DFT results

a-InGaZnO4 obtained at a quenching rate of 270 K ps⁻¹, Ga atom (bonded to 4 O; 2.97 Å from the defect) at interstitial H (charge -1; as H on metal; nearest metals Ga at 1.6 Å, Ga at 2.3 Å, In at 2.5 Å, Ga at 3.0 Å and Ga at 3.2 Å) by LAK on r²SCAN geometries (remark: such values missed their lab check; a learned potential made the glass; usually not the lowest form at this charge) => ⁷¹Ga C_Q 12.0 MHz